Crystal; Space group; System; measured; Method; Remark; Result
C6H6N4O2; P-1; -; -; rVV10; doubtful; directional harmonic mean hole mass ⟨1/m_h*⟩⁻¹ 4.419 m0
Mg2BiPO6; Cmcm; -; -; PBEsol; doubtful; directional harmonic mean hole mass ⟨1/m_h*⟩⁻¹ 1.177 m0
Li3NbS2Se2; Cmm2; +1.6% biaxial strain in the (100) plane, other dimensions held; -; PBEsol; doubtful; directional harmonic mean hole mass ⟨1/m_h*⟩⁻¹ 1.827 m0
Li2C2N2SeS; Pm; -; -; r²SCAN; -; directional harmonic mean hole mass ⟨1/m_h*⟩⁻¹ 1.323 m0
Li4Sr4Bi3Sb; I4mm; -; -; PBEsol; -; directional harmonic mean hole mass ⟨1/m_h*⟩⁻¹ 0.184 m0
NaO2Cl; C2/c; -; -; v2-sregTM; doubtful; directional harmonic mean hole mass ⟨1/m_h*⟩⁻¹ 4.281 m0
ordered AlAs0.75Sb0.25; P-4m2; -; -; LDA; -; directional harmonic mean hole mass ⟨1/m_h*⟩⁻¹ 0.209 m0
Mg2SnS4; P-3m1; -; -; PBEsol; -; "directional harmonic mean hole mass ⟨1/m_h*⟩⁻¹ 0.616 m0; G_H 23.94 GPa; aggregate Young's modulus Y (VRH) 62.36 GPa; C11 77.25 GPa; C12 37.27 GPa"
YBr3; P6_3/m; on the lattice of CeBr3; -; MS0; -; directional harmonic mean hole mass ⟨1/m_h*⟩⁻¹ 1.893 m0
PdGeS2Se; C2/m; -; -; r2SCAN+rVV10; -; directional harmonic mean hole mass ⟨1/m_h*⟩⁻¹ 1.347 m0
CaBi2TiO6; R3; at 4 GPa; -; PBEsol; doubtful; directional harmonic mean hole mass ⟨1/m_h*⟩⁻¹ 1.850 m0
K4Ta3NbO12; Im-3m; -; -; PBEsol; doubtful; directional harmonic mean hole mass ⟨1/m_h*⟩⁻¹ 1.449 m0
Ta4Os2NiPdSn4; I-4; +1.5% biaxial strain in the (001) plane; -; r²SCAN; doubtful; directional harmonic mean hole mass ⟨1/m_h*⟩⁻¹ 0.457 m0
Ba8Sn3GeP8; P1; -1.6% biaxial strain in the (001) plane; -; r²SCAN; -; "directional harmonic mean hole mass ⟨1/m_h*⟩⁻¹ 0.625 m0; elastic strain energy 4.296 meV atom⁻¹; mean biaxial stress (tension positive) -1.315 GPa"
AlAsO4; C2221; -1% biaxial strain in the (001) plane; -; LDA; -; directional harmonic mean hole mass ⟨1/m_h*⟩⁻¹ 2.574 m0
Mg2Pb2Zn3S7; Cm; on the lattice of Mg2Cd2Zn3S7; -; PBEsol; -; directional harmonic mean hole mass ⟨1/m_h*⟩⁻¹ 0.944 m0
CsSrCaO6Br; R3; on the lattice of CsSrCaO6I; -; r²SCAN; doubtful; directional harmonic mean hole mass ⟨1/m_h*⟩⁻¹ 4.405 m0
O1-NiO2; P-3m1; -; -; LAK; doubtful; directional harmonic mean hole mass ⟨1/m_h*⟩⁻¹ 3.720 m0
SnPbGe4Si10; Amm2; -; -; r²SCAN; -; directional harmonic mean hole mass ⟨1/m_h*⟩⁻¹ 0.153 m0
BaHTeI; P6_3mc; -; -; LDA; doubtful: it relaxed to a cell whose proportions differ from the given one's by over 8%; "directional harmonic mean hole mass ⟨1/m_h*⟩⁻¹ 0.795 m0; C11 27.23 GPa; C12 32.94 GPa; C13 13.57 GPa; C33 9.60 GPa"
PbZrO3; R-3c; +1.5% shear strain between [1-100] and [0001]; -; r²SCAN; -; "directional harmonic mean hole mass ⟨1/m_h*⟩⁻¹ 0.766 m0; median optical transition energy 6.590 eV; elastic strain energy -0.121 meV atom⁻¹; shearing stress 0.450 GPa"
Sr3Y2MoO9; P-3m1; on the lattice of Ba3Y2MoO9; -; r²SCAN; doubtful: two programs disagree under PBEsol; directional harmonic mean hole mass ⟨1/m_h*⟩⁻¹ 1.385 m0
LiZnCdGaSe4; I-4; -; -; PBEsol; -; directional harmonic mean hole mass ⟨1/m_h*⟩⁻¹ 0.400 m0
bismite (Bi2O3); -; +1% uniaxial strain along [100]; -; PBEsol; -; "directional harmonic mean hole mass ⟨1/m_h*⟩⁻¹ 1.237 m0; elastic strain energy 0.273 meV atom⁻¹; uniaxial stress (tension positive) 0.590 GPa"
C14H8Fe2N6O4S4; P-1; -; -; rVV10; doubtful; directional harmonic mean hole mass ⟨1/m_h*⟩⁻¹ 3.405 m0
C4H5NO4S; P-1; -; -; rVV10; -; directional harmonic mean hole mass ⟨1/m_h*⟩⁻¹ 4.326 m0
fcc Ar; Fm-3m; at 1.5 GPa; -; LDA; -; directional harmonic mean hole mass ⟨1/m_h*⟩⁻¹ 2.044 m0
SnS; P21/m; on the lattice of SnSe; unstrained SnS (orthorhombic, Pnma): hole mass = 0.95 m_e (density-of-states); r2SCAN+rVV10; -; directional harmonic mean hole mass ⟨1/m_h*⟩⁻¹ 0.295 m0
C2I4O2Pt2; C2/c; -0.75% biaxial strain in the (001) plane; -; rVV10; doubtful; directional harmonic mean hole mass ⟨1/m_h*⟩⁻¹ 1.971 m0
BaHfAsPO8; Cm; +2.4% biaxial strain in the (100) plane, other dimensions held; -; PBEsol; doubtful; directional harmonic mean hole mass ⟨1/m_h*⟩⁻¹ 3.811 m0
SrCuSeF; P4/nmm; -; -; WC; -; directional harmonic mean hole mass ⟨1/m_h*⟩⁻¹ 0.609 m0
AgMn2GaSe4; I-42m; -; -; r²SCAN; not the ground state; "directional harmonic mean hole mass ⟨1/m_h*⟩⁻¹ 0.257 m0; largest local magnetic moment (spin contribution) 4.424 μB"